gaseous Mo(PhEt)2, name: bis(ethylbenzene)molybdenum | binary-encounter-Bethe (BEB) theory on Hartree-Fock orbitals with an ωB97M-V threshold (remark: not checked against measurements) | total electron-impact ionization cross section at 8 eV 2.51 Å² | total electron-impact ionization cross section at 10 eV 4.56 Å² | total electron-impact ionization cross section at 12 eV 7.12 Å² | total electron-impact ionization cross section at 15 eV 11.5 Å²
gaseous MnCpBr | ωB97M-V//ωB97X-D3(BJ) | ground-state spin multiplicity 6
Ta2N [P-31m], vacancy-mediated K diffusion, on the Ta sublattice, in a pair with one Ta vacancy | RPBE on r2SCAN geometries (remark: not checked against measurements; activation energies built on it missed their lab check) | migration barrier (within the (001) plane) 4.81 eV | upper bound on the migration barrier (in all three dimensions) 5.09 eV | top of the highest hop in which the guest moves (above the lowest guest-vacancy pair) 4.24 eV
clean wurtzite ZnO(10-10), surface Zn atom (bonded to 2 O, and to 2 F of the adsorbate; 0.1 Å below the adsorbate-free surface's top heavy atom) beside reacted MoF6 (split into F5MoO (with O from the slab, on Zn) and F (on Zn)), surface concentration Γ = 0.75 nm⁻² | r2SCAN+rVV10 (remark: other products may be lower) | shortest bond length Zn-O 1.89 Å | longest bond length Zn-O 1.91 Å | shortest bond length Zn-F (to the adsorbate) 1.94 Å | longest bond length Zn-F (to the adsorbate) 2.05 Å
monoclinic HfO2 [P21/c], Sn on Hf's site next to interstitial Li, charge 0, spin 1/2, about C1 symmetry, nucleus: O with 3 Hf at 2.11 to 2.24 Å and 1 Sn at 2.20 Å, 2.2 Å from the atom with the most spin | DD-PBE0 on HSE06 geometries (remark: this charge is never the stable one) | isotropic ¹⁷O hyperfine coupling a -67.8 MHz | axial ¹⁷O hyperfine coupling b (A∥ = a + 2b) -7.90 MHz | quadrupole coupling eQVzz/h of ¹⁷O -1.77 MHz | net spin on the atom (in its Voronoi cell) 0.061 electrons
4H-SiC, Cl-F pair (Cl_{C}–F_{i}), 4H polytype, charge -1, spin 1/2, on the hexagonal site of C, about C1 symmetry, nucleus: C with 4 Si at 1.87 to 1.89 Å, 4.39 Å from the atom with the most spin | PBEsol on HSE06 geometries | isotropic ¹³C hyperfine coupling a 17.7 MHz | axial ¹³C hyperfine coupling b (A∥ = a + 2b) 1.36 MHz | net spin on the atom (in its Voronoi cell) 0.014 electrons
inward F diffusion step at the Ti5Si3(0001) surface terminated by Si and Ti, 2.1 F atoms/nm², from the lowest-energy site within 2.15 Å below the surface to the lowest-energy site at a depth of 2.15–4.3 Å | RPBE + harmonic transition-state theory on rescaled rev-vdW-DF2 geometries and vibrations (remark: not checked against measurements; not fully relaxed) | log10 of the rate constant in s⁻¹ (200 °C) -3.6 | log10 of the rate constant in s⁻¹ (300 °C) -0.8 | log10 of the rate constant in s⁻¹ (400 °C) 1.2
Ruddlesden-Popper Sr4Ti3O10, (001) film clamped to the lattice of LaNiO3, space group Cmce, the ideal Ruddlesden-Popper cell's axes a ≤ b, single domain at 0 K and fixed strain | r2SCAN+rVV10 with PBEsol's Born charges and ε∞ (remark: this method missed its lab check; the Ruddlesden-Popper cell can't hold tilts that may lower it) | permittivity between fields of ±1 MV/cm (normal to the film) 53.1 | polarization induced by 1 MV/cm (normal to the film) 4.62 μC/cm² | energy density stored at 1 MV/cm (normal to the film) 2.30 J/cm³
vacancy on the Si site near the SiO2-on-4H-SiC(1-100) interface, 3.8 Å past interface 2 into 4H-SiC, position bonded to 4 carbon atoms | TASK (remark: one site in one model; the same calculation in HSE06 missed its lab check) | effective correlation energy U (charge -2) 0.54 eV | effective correlation energy U (charge -3) 0.48 eV
two-step molybdenum thermal ALD on a Mo(110) substrate with a MoBr4–AlH3(N(CH3)3) pulse sequence, doses: 10 Pa for 2 s then 100 Pa for 10 s, with 5 s purges | a mean-field microkinetic model on optB88-vdW//rev-vdW-DF2 (worse than guessing on published processes) (remark: this model missed its lab check; some by-products' volatility is assumed; saturation is unsure, as dense layers rebuild the surface; the cycles deposit an excess of the co-reactant's metal, off the film's composition, with solid C favoured; the co-reactant alone keeps depositing its own metal; not yet steady) | net Mo growth per cycle (300 °C) 24 atoms/nm²
H-transfer step CH3OH(ad) + hfac(ad) → CH3O(ad) + hfacH(ad) on the (100) facet of Rh, Hhfac: hexafluoroacetylacetone (enol), hfac: hexafluoroacetylacetonate | harmonic transition-state theory on RPBE//rev-vdW-DF2 (remark: a lower minimum lies just before the saddle) | log10 of the forward rate constant in s⁻¹ (200 °C, per site at unit coverages) 9.4 | log10 of the forward rate constant in s⁻¹ (300 °C, per site at unit coverages) 9.7 | log10 of the forward rate constant in s⁻¹ (400 °C, per site at unit coverages) 9.9
gaseous HSO2, name: hydridodioxosulfur | binary-encounter-Bethe (BEB) theory on G0W0 levels//ωB97X-D3(BJ) (remark: not checked against measurements) | total electron-impact ionization cross section at 12 eV 0.0547 Å² | total electron-impact ionization cross section at 15 eV 0.441 Å² | total electron-impact ionization cross section at 20 eV 1.55 Å² | total electron-impact ionization cross section at 30 eV 3.53 Å² | total electron-impact ionization cross section at 50 eV 5.48 Å² | total electron-impact ionization cross section at 70 eV 6.12 Å²
amorphous SiO2 bearing 4.1 OH groups per square nanometer, N atom (in a molecule with no bond to the surface; bonded to H and 2 C; accepting an H bond from O) of intact adsorbed HNEtMe, surface concentration Γ = 0.69 nm⁻² | HSE06 ΔSCF on r2SCAN+rVV10 geometries (remark: not checked against measurements; one small patch, and a learned potential made the glass; the surface is metastable, as it has a lower form; at best metastable, as a reacted form is lower) | core-level N 1s binding-energy shift (relative to N bonded to H and 2 C in gaseous HNEtMe) 0.70 eV
amorphous ternary oxide containing indium and zinc in a mole ratio of 1 to 5, In atom (bonded to 5 O; 3.17 Å from the defect) at interstitial H (charge +1; as a hydroxyl; nearest metals Zn at 2.3 Å, Zn at 2.4 Å, Zn at 2.5 Å, Zn at 2.6 Å and Zn at 3.1 Å) | r2SCAN (remark: not checked against measurements; a learned potential made the glass; without the cell's charged background, about 0.2 eV higher per unit of positive charge; with the core hole its sign may differ) | initial-state In 1s binding-energy shift (relative to its element's mean in the defect-free film) 0.21 eV | initial-state In 1s binding-energy shift (relative to the same atom without the defect) 0.01 eV
adsorbate-free β-Si3N4(0001), N atom (bonded to 2 C and Si) of intact adsorbed SiH(NMe2)3, surface concentration Γ = 0.67 nm⁻² | r2SCAN+rVV10 (remark: the surface is metastable, as it has a lower form; at best metastable, as a reacted form is lower) | shortest bond length N-C 1.45 Å | longest bond length N-C 1.46 Å | bond length N-Si 1.74 Å | height above the adsorbate-free surface's top heavy atom 3.8 Å
amorphous In-Ga oxide (In:Ga = 1:1), O atom (of a hydroxyl; neighbours Ga at 1.87 Å (which has 4 O), Ga at 1.94 Å (5 O); H at 0.997 Å; 1.0 Å from the defect) at an O vacancy holding two H (charge +2; as one H on metal and a hydroxyl; the missing O was bonded to 3 Ga; nearest metals Ga at 1.9 Å, Ga at 2.0 Å, Ga at 2.4 Å, In at 3.3 Å and Ga at 3.3 Å) | r2SCAN (remark: such values missed their lab check; a learned potential made the glass; the sign means little, as η is near 1) | quadrupole coupling C_Q of ¹⁷O 6.38 MHz | field-gradient asymmetry η 0.89
initially clean TiN(100) with 8.4 F atoms added per nm², recoil ejection of TiF from the surface, recoil: 10.97 eV to whole TiF, direction: outward normal, Ti-N bonds to surface: 5, depth of group's Ti below highest atom: 1.77 Å, cell: 0.71 nm², temperature: 0 K, one trajectory | r2SCAN molecular dynamics | greatest force pulling the TiF back 3.95 eV/Å | rise of the TiF at the greatest force 1.39 Å | angle of its flight from the normal (as the TiF comes clear) 32 degrees | kinetic energy of its lateral motion (as the TiF comes clear) 0.46 eV | kinetic energy of its rotation and vibration (as the TiF comes clear) 0.03 eV | kinetic energy of the slab (as the TiF comes clear) 1.27 eV
TiN/o-HfO2/TiN stack in short circuit ((001)-oriented Pca2_1 film, Ti-terminated (111) electrodes), 8 cation planes thick, rock-salt TiN strained to fit the film, abrupt single-domain model, polarization counted from cubic fluorite, with 1 O added for each outermost cation at its top interface, polarized toward the top interface | LDA on r2SCAN+rVV10 geometries (remark: not checked against measurements) | out-of-plane electric field in the film (negative if it opposes the polarization) -1.0 MV/cm
Ti_i in amorphous Si2N2O, q = +2, average of the lowest-energy sites of the cells | r2SCAN (remark: this method missed its lab check; a learned potential made the glass; the guest binds to a flaw of the glass in some cells) | distance from Ti to its nearest atom 1.84 Å
zinc-blende-type AlN alloyed with B and Lu at cation fractions of 4.17% and 4.17%, respectively, unstressed, disorder represented by a single Al44B2Lu2N48 quasirandom cell | r2SCAN+rVV10 | effective coordination number of N 3.9 | mean bond length of N 1.880 Å
the intermediate in the aqueous cleavage of the Al-O bond of AlCl2(H2O)-OAl(OH)2(H2O) (a cluster model of Al2O3) by HF with H3O⁺, 3 further explicit waters, etchant at 1 mol/L, its parts already together, a path on which the metal first binds the new group; at this point: with the bond whole and a new group other than water on the metal | B3LYP-D4/C-PCM | Al-O distance (bond to the leaving group) 1.878 Å | Al-F distance (new bond) 1.792 Å | angle between the new bond and the bond to the leaving group 93 degrees
amorphous In-Zn oxide (In:Zn = 2:1), O atom (neighbours In at 2.16 Å (which has 6 O), In at 2.19 Å (6 O), In at 2.20 Å (6 O), In at 2.39 Å (5 O)), defect-free, quenched sample 5, 1 eV broadening, energy scale calibrated to ZnO's measured peak | r2SCAN with a full core hole (remark: such values missed their lab check; a learned potential made the glass) | onset of the O K-edge absorption (where the cross-section reaches 0.25 Mb) 531.06 eV | centroid of the O K-edge absorption (over 528 to 548 eV) 538.16 eV | peak energy of the O K-edge absorption (1st of 3 peaks) 532.7 eV | peak energy of the O K-edge absorption (2nd of 3 peaks) 537.3 eV | peak energy of the O K-edge absorption (3rd of 3 peaks) 541.9 eV
MoC [P-6m2], vacancy-mediated Os diffusion, C-site species + V_C pair, chemical-potential range cut off by elemental precipitation or spontaneous vacancies, stability against other compounds not imposed | RPBE on r2SCAN geometries (remark: the same calculation in r2SCAN missed its lab check; diffusion in real samples may be far faster) | activation energy of diffusion with equilibrium vacancies (Mo-rich) 3.15 eV | activation energy of diffusion with equilibrium vacancies (C-rich) 3.52 eV
amorphous InGaZnO_x (In/Ga/Zn molar ratio 3/1/1), O atom (bonded to 3 In; 2.87 Å from the defect) at interstitial H (charge +1; as a hydroxyl; nearest metals In at 2.4 Å, Zn at 2.5 Å, Zn at 2.6 Å, In at 2.6 Å and In at 2.6 Å) | r2SCAN (remark: not checked against measurements; a learned potential made the glass; without the cell's charged background, about 0.2 eV higher per unit of positive charge; with the core hole its sign may differ) | initial-state O 1s binding-energy shift (relative to its element's mean in the defect-free film) -0.61 eV | initial-state O 1s binding-energy shift (relative to the same atom without the defect) 0.13 eV
clean Ru(0001) surface, gain peak (mostly the umbrella of CH3 bonded to two Ru) in the infrared difference spectrum (after less before, reacting groups only, field normal to the surface, 20 cm-1 line width) of the step AlMe3 → AlMe2* + Me*, 1.0 nm² per periodic cell | r2SCAN+rVV10 (remark: not checked against measurements; the product may have lower forms) | infrared intensity gained (per cell, as that of one line of the same height) 2.8 km/mol
amorphous ternary oxide containing gallium and zinc in a mole ratio of 2 to 1, Ga atom (bonded to 5 O; 3.62 Å from the defect) at an O vacancy with one H 2.2 Å away (charge -1; as H on metal; the missing O was bonded to 2 Ga and 1 Zn; the metals nearest to the vacant site are Ga at 1.2 Å, Zn at 1.9 Å, Ga at 2.4 Å, Ga at 2.7 Å and Zn at 3.1 Å) | LAK on r2SCAN geometries (remark: such values missed their lab check; a learned potential made the glass; metals trap two of the electrons) | quadrupole coupling C_Q of ⁷¹Ga 12.1 MHz
amorphous InGaZnO_x (In/Ga/Zn molar ratio 2/1/1), O atom (bonded to 2 In and 1 Ga; to 3 In and 1 Ga without the defect; 3.08 Å from the defect) at an O vacancy holding one H (charge +1; as H on metal; the missing O was bonded to 1 In, 2 Ga and 1 Zn; nearest metals Ga at 1.8 Å, Zn at 1.8 Å, In at 2.2 Å, Ga at 2.9 Å and In at 3.7 Å) | LAK on r2SCAN geometries (remark: such values missed their lab check; a learned potential made the glass) | quadrupole coupling C_Q of ¹⁷O 5.21 MHz
hexagonal La2O3, Hf-N pair (Hf_{La}–N_{O}), ground-state structure at each charge state q | DD-r2SCAN (remark: not checked against measurements) | relaxation volume (charge -1, Fermi level at the valence band top) -2.4 Å³ | relaxation volume (charge -1, Fermi level at the conduction band bottom) -2.9 Å³
Na-doped tetragonal (P42/nmc) HfO2 with Na on 6.25% of cation sites and compensating vacancies on 4.69% of O sites, unstressed, disorder represented by a single Hf30Na2O61 quasirandom cell | r2SCAN+rVV10 (remark: the tetragonal cell is distorted, and is tetragonal only on average) | mean Bader charge of Na 0.89 e | mean Bader charge of Hf 2.73 e | mean Bader charge of O -1.37 e
gaseous SbCl2(NEt2)⁻, doublet, anion of: dichloro(diethylamido)antimony | ωB97X-D3(BJ) | highest Hirshfeld spin population on one Cl atom 0.05 | Hirshfeld spin population on the diethylamido ligand 0.13
Ni2Si [Pnma], interstitial Ag atom | PBEsol on r2SCAN geometries (remark: not checked against measurements; the whole cell distorts, so it may depend on the cell's size; it pushes an atom of Ni off its site) | solution energy (against bulk Ag) 4.77 eV
O interstitial at the a-SiO2/a-InGaZnO4 interface, structural model 2, depth of 5.2 Å in amorphous InGaZnO4 from interface 2, 1 O neighbor(s) in charge state +2, 1 Si and 2 Zn neighbor(s) in charge state -2 | r2SCAN (remark: one site in one model; one charge is only metastable; the glass itself may hold the carrier; its depth differs with its charge; the same calculation in HSE06 missed its lab check) | transition level above valence band of amorphous InGaZnO4 (+2/+1) -0.13 eV